{"formula": "orthorhombic BaCaHgP2", "sg": "Cmc21", "xc": "r²SCAN+rVV10", "electron effective mass along c [m₀]": 0.24, "electron mass parallel to the b-axis [m₀]": 0.25, "electron effective mass along a [m₀]": 0.27}
{"formula": "trigonal YPdPt2Ga2", "sg": "P-3m1", "xc": "r2SCAN", "yttrium electric field gradient (V_zz) [×10²¹ V/m²]": -3.87, "EFG asymmetry parameter η at the Y site": 0.00, "palladium electric field gradient (V_zz) [×10²¹ V/m²]": 1.89, "EFG asymmetry parameter η at the Pd site": 0.00, "magnitude of the Pd quadrupole coupling constant [MHz]": 30.1, "highest Pd NQR frequency [MHz]": 9.03}
{"formula": "monoclinic MoP2O7", "sg": "P21/c", "xc": "r²SCAN+U shifted to the HSE06 gap", "n (λ = 589 nm, E at 10° to c)": 1.77, "589 nm refractive index along an indicatrix axis inclined at 9° to b": 1.89, "principal refractive index at 589 nm (20° from a)": 1.95}
{"formula": "trigonal CsRbNpF6", "sg": "P-31c", "xc": "r2SCAN", "absolute local spin moment on Np including SOC [μ_B]": 2.45}
{"formula": "rhombohedral Sc3HfPd4", "sg": "R-3m", "xc": "r2SCAN", "average QTAIM atomic volume of Sc [Å^3]": 11.0, "average QTAIM atomic volume of Hf [Å^3]": 13.9, "average QTAIM atomic volume of Pd [Å^3]": 24.4}
{"formula": "tetragonal Ba2CuRuO6", "sg": "I4/mmm", "xc": "r²SCAN+U", "magnitude of the Cu quadrupole coupling constant [MHz]": 104, "highest Cu NQR frequency [MHz]": 52.0, "ruthenium electric field gradient (V_zz) [×10²¹ V/m²]": -6.43, "EFG asymmetry parameter η at the Ru site": 0.00, "magnitude of the Ru quadrupole coupling constant [MHz]": 71.5, "highest Ru NQR frequency [MHz]": 21.4}
{"formula": "orthorhombic Ba2MgS3", "sg": "Pnma", "xc": "r²SCAN+rVV10 shifted to the HSE06 gap", "long-wavelength index of refraction": 2.13, "high-frequency dielectric constant": 4.54, "refractive index at a wavelength of 589 nm": 2.21, "Δn (long-wavelength limit)": 0.015, "refractive-index anisotropy at 589 nm": 0.019, "reciprocal dispersive power": 19}
{"formula": "orthorhombic YCu3Ga2", "sg": "Cmmm", "xc": "r2SCAN", "bulk modulus [GPa]": 116}